Computed values

r²SCAN+rVV10 predicts that BaAg3Sb2 (C2/m) has a free-carrier plasma energy without interband screening of 2.48 eV, a smallest eigenvalue of the unscreened plasma frequency tensor of 1.28 eV, a lowest bulk plasmon energy of 11.26 eV, a fraction of incident sunlight absorbed by an opaque specimen of 56 %, a luminous transmittance T_lum for a 10 nm thin film of 27 % and a hyperbolic bandwidth of 0.00 eV.
r²SCAN predicts that PdGeSb (P21/c, No. 14) has a free-carrier plasma energy without interband screening of 2.17 eV, a smallest eigenvalue of the unscreened plasma frequency tensor of 2.02 eV, a lowest bulk plasmon energy of 16.34 eV, a fraction of incident sunlight absorbed by an opaque specimen of 41 %, a luminous transmittance T_lum for a 10 nm thin film of 13 % and a hyperbolic bandwidth of 0.00 eV.
r²SCAN gives LaRhAuGe2 (P4/nmm) a free-carrier plasma energy without interband screening of 4.75 eV, a smallest eigenvalue of the unscreened plasma frequency tensor of 3.77 eV, a lowest bulk plasmon energy of 13.03 eV, a −ε′/ε″ (633 nm) of 0.17, a fraction of incident sunlight absorbed by an opaque specimen of 43 % and a luminous transmittance T_lum for a 10 nm thin film of 36 %.
r²SCAN+rVV10 predicts that Hg3UF6 (P-31m, No. 162) has a free-carrier plasma energy without interband screening of 5.62 eV, a smallest eigenvalue of the unscreened plasma frequency tensor of 0.04 eV, a lowest bulk plasmon energy of 3.83 eV, a width of the transparency window above the plasmon of 1.61 eV, a −ε′/ε″ (633 nm) of 4.7 and a fraction of incident sunlight absorbed by an opaque specimen of 36 %.
r²SCAN predicts that RhPtZnIn (F-43m, No. 216) has a free-carrier plasma energy without interband screening of 5.77 eV, a lowest bulk plasmon energy of 13.64 eV, a −ε′/ε″ (633 nm) of 0.16, a fraction of incident sunlight absorbed by an opaque specimen of 42 %, a luminous transmittance T_lum for a 10 nm thin film of 36 % and an interband ε2 averaged over 800–2500 nm of 20.
r²SCAN predicts that Ca2Ir2Sn (Immm, No. 71) has a free-carrier plasma energy without interband screening of 3.86 eV, a smallest eigenvalue of the unscreened plasma frequency tensor of 2.84 eV, a lowest bulk plasmon energy of 11.59 eV, a −ε′/ε″ (633 nm) of 0.01, a fraction of incident sunlight absorbed by an opaque specimen of 53 % and a luminous transmittance T_lum for a 10 nm thin film of 36 %.
r²SCAN predicts that YScW2C3 (Cm, No. 8) has a free-carrier plasma energy without interband screening of 3.11 eV, a smallest eigenvalue of the unscreened plasma frequency tensor of 2.41 eV, a lowest bulk plasmon energy of 19.80 eV, a −ε′/ε″ (633 nm) of 0.03, a fraction of incident sunlight absorbed by an opaque specimen of 48 % and a luminous transmittance T_lum for a 10 nm thin film of 36 %.
r²SCAN gives MnNi3 (Pmmn) a free-carrier plasma energy without interband screening of 5.23 eV, a smallest eigenvalue of the unscreened plasma frequency tensor of 5.05 eV, a −ε′/ε″ (633 nm) of 0.26, a fraction of incident sunlight absorbed by an opaque specimen of 37 %, a luminous transmittance T_lum for a 10 nm thin film of 22 % and a hyperbolic bandwidth of 0.00 eV.
r²SCAN gives SrAu6Ga2 (C2/m, No. 12) a free-carrier plasma energy without interband screening of 5.40 eV, a smallest eigenvalue of the unscreened plasma frequency tensor of 4.88 eV, a −ε′/ε″ (633 nm) of 0.80, a fraction of incident sunlight absorbed by an opaque specimen of 30 %, a luminous transmittance T_lum for a 10 nm thin film of 31 % and a hyperbolic bandwidth of 0.00 eV.
r²SCAN gives AgIn3 (Pm-3m, No. 221) a free-carrier plasma energy without interband screening of 6.75 eV, a lowest bulk plasmon energy of 10.43 eV, a −ε′/ε″ (633 nm) of 1.5, a fraction of incident sunlight absorbed by an opaque specimen of 19 %, a luminous transmittance T_lum for a 10 nm thin film of 18 % and an interband ε2 averaged over 800–2500 nm of 44.
r²SCAN gives CaAuSi (Imm2, No. 44) a free-carrier plasma energy without interband screening of 3.74 eV, a smallest eigenvalue of the unscreened plasma frequency tensor of 3.53 eV, a lowest bulk plasmon energy of 13.19 eV, a fraction of incident sunlight absorbed by an opaque specimen of 54 %, a luminous transmittance T_lum for a 10 nm thin film of 27 % and a hyperbolic bandwidth of 0.00 eV.
r²SCAN gives Rh3Ga2Al (P4/mmm) a free-carrier plasma energy without interband screening of 4.83 eV, a smallest eigenvalue of the unscreened plasma frequency tensor of 4.62 eV, a lowest bulk plasmon energy of 19.62 eV, a fraction of incident sunlight absorbed by an opaque specimen of 48 %, a luminous transmittance T_lum for a 10 nm thin film of 31 % and a hyperbolic bandwidth of 0.00 eV.
r²SCAN predicts that Hf2VRu5B2 (P4/mbm) has a free-carrier plasma energy without interband screening of 2.76 eV, a smallest eigenvalue of the unscreened plasma frequency tensor of 2.68 eV, a lowest bulk plasmon energy of 23.59 eV, a fraction of incident sunlight absorbed by an opaque specimen of 45 %, a luminous transmittance T_lum for a 10 nm thin film of 13 % and a hyperbolic bandwidth of 0.00 eV.
r²SCAN gives BaIrCuGa (R3m, No. 160) a free-carrier plasma energy without interband screening of 4.34 eV, a smallest eigenvalue of the unscreened plasma frequency tensor of 2.23 eV, a lowest bulk plasmon energy of 11.15 eV, a −ε′/ε″ (633 nm) of 0.24, a fraction of incident sunlight absorbed by an opaque specimen of 44 % and a luminous transmittance T_lum for a 10 nm thin film of 35 %.
r²SCAN gives LaNi2RhGa4 (R-3m, No. 166) a free-carrier plasma energy without interband screening of 4.06 eV, a smallest eigenvalue of the unscreened plasma frequency tensor of 2.71 eV, a lowest bulk plasmon energy of 14.01 eV, a −ε′/ε″ (633 nm) of 0.03, a fraction of incident sunlight absorbed by an opaque specimen of 43 % and a luminous transmittance T_lum for a 10 nm thin film of 30 %.
r²SCAN predicts that Na2AgPbF6 (R3, No. 146) has a free-carrier plasma energy without interband screening of 1.78 eV, a smallest eigenvalue of the unscreened plasma frequency tensor of 1.70 eV, a lowest bulk plasmon energy of 1.33 eV, an onset of interband transitions of 0.43 eV, a width of the transparency window above the plasmon of 0.23 eV and a fraction of incident sunlight absorbed by an opaque specimen of 78 %.